crystal, space group, system, theory, remark, "Q_Bader(Co), q = +4 [e]", "Q_Bader(Co), q = +1 [e]", "Q_Bader(Co), q = 0 [e]", "Q_Bader(Co), q = -1 [e]", "Q_Bader(Co), q = -2 [e]", "Q_Bader(Co), q = -3 [e]"
Pb2ZrTiO6, R3m, Co on Zr's site, r2SCAN, this charge state isn't settled, 1.70, 1.72, 1.65, 1.48, 1.36, 1.04